CaPtAl [Pnma], (100) surface, 7.1 Å film
functional: HSEsol
computed band gap: 0.00 eV

V<sub>3</sub>CoNi<sub>2</sub>(1 1 0) surface [P4/mmm], 7.1 Å slab
functional: HSE06
computed band gap: 0.00 eV

NbPdSi [P-62m], (10-10) surface, 3.7 Å film
functional: HSE12s
computed band gap: 0.00 eV

In<sub>2</sub>Ga<sub>2</sub>N<sub>3</sub>As(11-20) surface [R3m], 8.9 Å slab
functional: r2SCAN+D3(BJ)-ATM
computed band gap: 0.20 eV